cubic indium oxide, Hᵢ-Oᵢ associate, net spin 1 μB at charge +2 and 0 μB at charge +1, in a metastable form at charge +2
functional: DD-r2SCAN
remark: the pair isn't bound at some charges; such values missed their lab check
vertical emission energy for radiative capture of an electron by the defect in charge state +2: 1.17 eV

decomposition of surface-bound CH₂CHCH₂ to surface-bound CH₂CHCH and H on Si-terminated MnP-type RhSi(011) (b < a < c) bearing a Cl precoverage of 6.3 per nm², 1.58 nm² cell
functional: harmonic transition-state theory on optB88-vdW//rev-vdW-DF2
remark: the same calculation in rev-vdW-DF2 missed its lab check on clean surfaces' barriers; the barrier may be too low, as DFT didn't follow the whole path
lg(k_fwd/s⁻¹) at 200 °C: 2.8
lg(k_fwd/s⁻¹) at 300 °C: 4.7
lg(k_fwd/s⁻¹) at 400 °C: 6.0
log10 of the site-normalized backward rate constant in s⁻¹ at unit coverages, 300 °C: 3.6

(100)-oriented orthorhombic Hf₀.₅Zr₀.₅O₂ on amorphous SiO₂, O atom (bonded to 2 Zr at 2.01 to 2.25 Å and 1 Hf at 2.08 Å; 2.4 Å from the defect's centre; 3.1 Å into the orthorhombic Hf0.5Zr0.5O2 from the interface) at an O vacancy (charge +2; 4.5 Å into the orthorhombic Hf0.5Zr0.5O2 from the interface) in a stack
functional: PBEsol ΔSCF on HSE06 geometries
remark: atoms' shifts narrowly missed their lab check; one small model of the interface; the alloy is an ordered stand-in; includes a wider rearrangement of the stack
O 1s core-level shift (CLS) referenced to the same atom in the defect-free cell: 0.69 eV
O 1s chemical shift due to initial-state effects, relative to the same atom in the defect-free system: 0.66 eV
final-state term of ΔEB(O 1s) relative to the same atom in the defect-free model: 0.03 eV

MoN in Pnma, P migration by the interstitial mechanism, at rest P takes a site of N and pushes that atom out, in the fastest direction, along [001]
functional: r2SCAN+rVV10 + harmonic transition-state theory on rescaled r2SCAN geometries and vibrations
remark: not checked against measurements; the small cell strains the interstitial, raising its energy; the small cell strains the saddle, raising its energy; one saddle of the network is mostly a move of host atoms, with an assumed prefactor; a lower path may have been missed; most of the impurity would be trapped at vacancies, so a measured diffusivity would be lower; reaching this path from the most stable site may cost more
log10 diffusivity (m²/s, T = 100 °C): -50.7
log10 diffusivity (m²/s, T = 400 °C): -31.1
log10 diffusivity (m²/s, T = 800 °C): -22.1
diffusion Ea (local Arrhenius slope, 400 °C): 3.24 eV
common logarithm of the diffusion frequency factor D₀ in m²/s at 400 °C: -6.8

F-terminated m-HfO₂(-111) (18.3 F nm⁻²), reaction Hf(OiPr)2* + F* + iPrOH(g) → Hf(OiPr)3* + HF(g) at a top Hf atom (originally bonded to 6 F; already out on the surface, 6.3 Å from its lattice site), in a rebuilt form of the surface, 1.31 nm² cell
functional: rev-vdW-DF2//r2SCAN+rVV10
remark: not checked against measurements; includes a rearrangement of the surface; the surface has many rebuilt forms, and lower ones may exist; the surface is metastable, as it has a lower form
reaction energy of ligand uptake: 0.07 eV

all-amorphous HfO₂-on-InGa₃Zn₂O₈ stack, O atom (bonded to 1 Zn at 1.98 Å and 2 Hf at 1.98 to 2.08 Å; 2.8 Å from the defect's centre; 1.0 Å into the amorphous HfO2 from the interface) at an O vacancy with added 2 F (charge 0; 1.4 Å into the amorphous InGa3Zn2O8 from the interface) in a stack
functional: HSE06 ΔSCF
remark: atoms' shifts narrowly missed their lab check; one small model of the interface; includes a wider rearrangement of the stack
O 1s core-electron binding energy shift (ΔCEBE), zeroed at the interior average of the amorphous HfO₂ film without the defect: 0.01 eV

EtCp adsorbed on Al/Ru-terminated RuAl(110)
functional: RPBE//rev-vdW-DF2
remark: the same calculation in rev-vdW-DF2 missed its lab check
formation energy referenced to gas-phase CH₄ and H₂: 7.65 eV

monoclinic zirconia, Ge_Zr-Si_Zr associate, charge -1, spin 1/2, about C1 symmetry, nucleus: O with 3 Zr at 2.12 to 2.19 Å, 2.57 Å from the atom with the most spin
functional: HSE06
remark: this charge is never the stable one
oxygen-17 hyperfine interaction tensor eigenvalue closest to zero: -59.8 MHz
intermediate-magnitude principal value of the ¹⁷O hyperfine tensor: -60.1 MHz
¹⁷O principal hyperfine coupling constant (largest in magnitude): -98.5 MHz
core contribution to the ¹⁷O Fermi contact term: 9.95 MHz

aluminum nitride (AlN), Hf_Al-Y_Al associate, charge 0, spin 1/2, about C1 symmetry, nucleus: Al with 4 N at 1.85 to 1.92 Å, 3.07 Å from the atom with the most spin
functional: r2SCAN on HSE06 geometries
remark: the isotropic part lacks core polarization
isotropic ²⁷Al HFCC: 6.73 MHz
²⁷Al anisotropic hyperfine constant b (A∥ = a + 2b): 5.69 MHz

beta-gallium oxide in C2/m, no. 12, C_O-Ge_Ga associate, charge 0, spin 1/2, on the Ga site with 4 O at a mean 1.84 Å and the O site with 3 Ga at a mean 1.87 Å, about C1 symmetry, nucleus: C with 1 Ge at 1.83 Å and 2 Ga at 1.89 to 1.93 Å, part of the defect and with the most spin
functional: PBEsol on HSE06 geometries
A_iso(¹³C): 74.2 MHz
axial component b of the carbon-13 hyperfine tensor (A∥ = a + 2b): 66.7 MHz
local spin population from Voronoi analysis: 0.757 electrons

substitutional boron on the silicon site in the vicinity of the polar-face 4H-SiC/SiO₂ interface, 1.5 Å into the 4H-SiC from interface 2, the C face, (000-1), of 4H-SiC against SiO2, at a site bonded to 4 C
functional: TASK
remark: one site in one model; the same calculation in HSE06 missed its lab check
(+1/0) charge transition level above the VBM of 4H-SiC: 0.44 eV
(0/-1) charge transition level above the VBM of 4H-SiC: 0.67 eV

theta-alumina in C2/m, no. 12, diffusion of the Cl_O-v_O complex, path: the lowest for long-range travel along one line, charge +1
functional: r2SCAN
remark: a rival form or path lies close; a doubtful electronic state; not checked against measurements
lowest eigenvalue of the saddle-point elastic dipole tensor relative to the orientation-averaged ground state (positive for lattice expansion): -9.3 eV
second-largest eigenvalue of the migration dipole tensor P_sad − ⟨Pgs⟩, ground state averaged over its orientations, positive sign for dilation: 7.9 eV
largest principal value of the saddle-point elastic dipole tensor relative to the orientationally averaged ground-state dipole tensor (positive for lattice expansion): 13.3 eV

amorphous In-Ga-Zn-O (In:Ga:Zn = 3:2:1), O atom (bonded to 2 In and 2 Ga at 1.90 to 2.43 Å), defect-free, quenched sample 4
functional: r2SCAN with semicore states
remark: such values missed their lab check; a learned potential made the glass
¹⁷O quadrupolar coupling constant C_Q: 3.69 MHz

C-type yttrium oxide, F_O-Hf_Y associate, charge -2, spin 1, on the Y site with 6 O at a mean 2.28 Å, about C1 symmetry, nucleus: Y with 6 O at 2.24 to 2.39 Å, 3.79 Å from the atom with the most spin
functional: PBEsol on HSE06 geometries
local spin population from Voronoi analysis: 0.128 electrons

rock-salt MgO with 1 B for Mg and 1 Li for Mg in 16 formula units, lowest arrangement found, stress-free, space group Cm, pseudocubic axes a ≤ b ≤ c
functional: LDA
remark: not checked against measurements
length of lattice vector a: 4.151 angstrom
cell length b: 4.151 angstrom
lattice constant c: 4.176 angstrom
unit-cell volume per formula unit (V/Z): 17.98 Å3
max. cell-angle deviation from 90°: 0.6 degrees

bare Si(100), with buckled dimers (p(2×2)), one impact of a neutral 75 eV Ar atom, incident along the normal, aimed at a point 0.1 Å from the middle of the widest gap between the top atoms, on a line that passes 2.00 Å from Si 1.4 Å below the top and 0.10 Å from Si 2.7 Å below the top, slab at 0 K, depths below the host's highest atom, negative above it
functional: r2SCAN molecular dynamics
remark: one trajectory, not a mean
kinetic energy (KE) of the bombarding particle after 22.2 fs: 19.15 eV
kinetic energy (KE) of the bombarding particle after 23.1 fs: 11.55 eV
kinetic energy (KE) of the bombarding particle after 141.1 fs: 0.37 eV
kinetic energy (KE) of the bombarding particle after 290.4 fs: 0.53 eV
kinetic energy (KE) of the bombarding particle after 494.4 fs: 0.59 eV
kinetic energy (KE) of the bombarding particle after 623.4 fs: 0.92 eV